DFT results

At the ωB97M-V//ωB97X-D3(BJ) level, gaseous AlOCl (name: chlorooxoaluminium) shows an Al 3s AO contribution to the excess-electron MO (optimized anion) of 43 %, an O 2p AO contribution to the excess-electron MO (optimized anion) of 20 %, an Al 3p AO contribution to the excess-electron MO (optimized anion) of 17 %, a Cl 3p AO contribution to the excess-electron MO (optimized anion) of 10 %, a fraction of the excess-electron orbital not spanned by the occupied free-atom shells at the anion equilibrium geometry of 9 % and an RMS orbital radius of the additional electron in the relaxed negative ion of 2.0 Å.
At the ωB97M-V//ωB97X-D3(BJ) level, gaseous AlOI (name: iodooxoaluminium) shows an Al 3s AO contribution to the excess-electron MO (optimized anion) of 40 %, an O 2p AO contribution to the excess-electron MO (optimized anion) of 18 %, an I 5p AO contribution to the excess-electron MO (optimized anion) of 17 %, an Al 3p AO contribution to the excess-electron MO (optimized anion) of 16 %, a fraction of the excess-electron orbital not spanned by the occupied free-atom shells at the anion equilibrium geometry of 8 % and an RMS orbital radius of the additional electron in the relaxed negative ion of 2.2 Å.
At the ωB97M-V//ωB97X-D3(BJ) level, gaseous AlCl(NHMe) (name: chloro(methylamido)aluminium) shows an Al 3s AO contribution to the excess-electron MO (optimized anion) of 50 %, an Al 3p AO contribution to the excess-electron MO (optimized anion) of 25 %, a Cl 3p AO contribution to the excess-electron MO (optimized anion) of 9 %, a fraction of the excess-electron orbital not spanned by the occupied free-atom shells at the anion equilibrium geometry of 6 % and an RMS orbital radius of the additional electron in the relaxed negative ion of 2.0 Å.
At the ωB97M-V//ωB97X-D3(BJ) level, gaseous AlMe(OEt) (name: ethoxo(methyl)aluminium) shows an Al 3s AO contribution to the excess-electron MO (optimized anion) of 38 %, an Al 3p AO contribution to the excess-electron MO (optimized anion) of 31 %, a C 2p AO contribution to the excess-electron MO (optimized anion) of 11 %, an O 2p AO contribution to the excess-electron MO (optimized anion) of 5 %, a fraction of the excess-electron orbital not spanned by the occupied free-atom shells at the anion equilibrium geometry of 9 % and an RMS orbital radius of the additional electron in the relaxed negative ion of 2.2 Å.